First-principles data

Calculations on Li vacancy in Li2O in Fm-3m with HSE06 (remark: further charges may be stable) yield an ε(0/1−) − Ev of 0.66 eV and an Ec − ε(0/1−) of 5.99 eV.

Calculations on a random alloy of Ba2Ta7.5Nb7.5O32 in R-3 with r2SCAN yield a mean abs. μ_spin in Nb spheres of 0.05 μ_B.

With r²SCAN with HSE06 band edges, we obtain for S vacancy in Ba2LaAg5S6 in C2/m (site 4i at 0.41 0 0.26, in the growth that favours it most) (remark: further charges may be stable; From another starting structure this defect rearranged the whole cell, so a lower form exists, its energies are upper limits, and its levels may be wrong) a formation energy at the VBM for charge state +2 of 0.63 eV, a formation energy at the VBM for charge state +1 of 1.64 eV and a formation energy at the VBM for charge state 0 of 2.06 eV.

Calculations on B and Ru on each other's sites in LaRu4B4 in P42/n (charge: 0) with r2SCAN (remark: ends as another defect, in which an exchanged atom lies far from the site that it was given) yield a site-exchange energy for two neighboring atoms of 2.92 eV.

Calculations on Ba on Rb's site in RbCu2VS4 in Ama2 with r²SCAN with HSE06 band edges (remark: further charges may be stable) yield a zero-phonon line for hole capture in charge state 0 of 1.51 eV, a reorganisation energy λ for hole capture by a centre of charge 0 of 0.14 eV, a peak emission energy Eem for hole capture at charge 0 (if radiative) of 1.37 eV and a free-to-bound emission linewidth at 300 K (hole capture in charge state 0) of 0.20 eV.

Calculations on CuMnTeO₆ in No. 102 with r2SCAN yield a copper site moment of -0.79 μ_B and a manganese site moment of 2.73 μ_B.

Calculations on Sr₂Ni₃CuSi₂(101̄0) surface in No. 156 (terminated by a half layer of SrNiCu, with 2 Si beneath and, on the other side, terminated by a half layer of SrNiCu, with SrNi₂ beneath) with r2SCAN yield a mean specific surface energy of 1.46 J m-2 and a mean direction-averaged surface stress (tensile positive) of 1.0 N/m.

With r²SCAN with HSE06 band edges, we obtain for an antimony-site vacancy in α-NaSbS₂ (remark: further charges may be stable) an ε(1+/3−) − Ev of 0.39 eV and an Ec − ε(1+/3−) of 1.18 eV.

Calculations on a lithium-for-magnesium substitution in ordered Mg₀.₅Zn₀.₅Se in No. 115 with r²SCAN+rVV10 with HSE06 band edges yield an ε(0/1−) − Ev of 0.61 eV and an Ec − ε(0/1−) of 2.33 eV.

With DD-RSH-CAM, we obtain for Si on Zr's site in monoclinic ZrO2 in P21/c (remark: further charges may be stable) an ε(1−/2−) − Ev of 5.55 eV and an Ec − ε(1−/2−) of 0.73 eV.

Calculations on ErCu₄Au(100) surface in No. 216 (terminated by a half layer of Cu, with Au beneath and, on the other side, terminated by a half layer of Cu, with Er beneath) with r2SCAN yield a mean specific surface energy of 1.62 J m-2 and a mean direction-averaged surface stress (tensile positive) of 1.2 N/m.

Calculations on an indium-for-tin substitution in Ta₂RuPtSn₂ in No. 122 (under the most favorable growth conditions for the defect) with r²SCAN with HSE06 band edges yield a defect formation enthalpy with the Fermi energy at midgap of 0.67 eV.

Calculations on the (100) surface of MnGaSe3 in Pnma (ending in Se over Se and Mn) with r2SCAN yield a surface energy per unit area of 0.31 J m-2.

With HSE06, we obtain for BaAg₂GeS₄(100) surface in No. 121 (terminated by 2 S, with BaAg₂Ge beneath, from the bulk band edges) an E_vac − E_CBM of 3.89 eV.

Calculations on CaWB₃(001) surface in No. 11 (B-terminated, with B beneath) with r2SCAN yield a work function Φ of 4.43 eV.

With HSE06, we obtain for orthorhombic perovskite FeTiO₃(100) surface (terminated by 2 O, with O beneath, from the bulk band edges) an E_vac − E_CBM of 3.61 eV.

Calculations on a titanium-for-tantalum substitution in monoclinic Ba₂BiTaO₆ with HSE06 (remark: The perfect crystal gains by a distortion that a defect or a carrier set off in another calculation, so it is probably unstable at 0 K, and these numbers are for the undistorted form) yield an ε(1−/2−) − Ev of 2.83 eV and an Ec − ε(1−/2−) of 0.71 eV.

With r²SCAN with HSE06 band edges, we obtain for an oxygen-site vacancy in BaMg(CO₃)₂ in No. 148 a ZPL of the conduction-band-to-defect transition (initial charge state +1) of 3.73 eV, a lattice relaxation energy for electron capture by the +1 charge state of 2.05 eV, a ⟨ħω⟩ (e⁻ capture, initial q = +1) of 102 meV, a classical nonradiative multiphonon (NMP) barrier for electron capture in charge state +1 of 0.35 eV, an Eem (radiative e⁻ capture, initial charge +1) of 1.68 eV and a free-to-bound emission linewidth at 300 K (electron capture in charge state +1) of 1.10 eV.

With r²SCAN with HSE06 band edges, we obtain for a native indium interstitial in In₂Si₂O₇ in No. 12 (remark: further charges may be stable) a free-to-bound emission linewidth at 300 K (hole capture in charge state +1) of 0.67 eV.

With r²SCAN+rVV10 with HSE06 band edges, we obtain for a magnesium-on-cadmium antisite in ordered Mg₀.₁₂₅Cd₀.₈₇₅Te in No. 216 (at (0.0, 0.25, 0.25), Wyckoff 24g, synthesis conditions most conducive to this defect) a defect formation enthalpy with the Fermi energy at midgap of 0.00 eV.

With r2SCAN, we obtain for the (10-11) surface of SrIn3 in P63/mmc (ending in 2 In over Sr) a tensile surface stress τ averaged over in-plane directions of 0.1 N/m.

With r2SCAN, we obtain for Sr₂Ca₃Ag₂(001) surface in No. 12 (Ca-terminated, with Ag beneath) an outward relaxation of surface Ca atoms relative to the slab center of -0.21 Å.

With DD-RSH-CAM, we obtain for an indium-for-cadmium substitution in ordered Cd₀.₈Zn₀.₂Te in No. 160 (site at 0 0 0.2, multiplicity 3, Wyckoff letter a) an ε(1+/0) − Ev of 1.97 eV and an Ec − ε(1+/0) of 0.01 eV.

Calculations on Mg₂SiSe₄(121) surface in No. 62 (Se-terminated, with 2 Se beneath) with r2SCAN yield an occupied surface-state level above the bulk VBM of 0.27 eV, a lowest empty surface level below the bottom of the conduction band of 0.13 eV and a tensile surface stress τ averaged over in-plane directions of 0.6 N/m.